When Al2NiLa [#63] is calculated with vdW-DF-C09, the calculated E_gap is 0.0 eV.
We ran sX-LDA on SnGe2SiSe8 [#81] and found that its calculated E_gap is 2.0 eV.
When Hf3Si5 [P-62m] is calculated with HSE06, the calculated E_gap is 0.0 eV.
We ran PBEsol on Al3Ni2Ti [#123] and found that its calculated E_gap is 0.0 eV.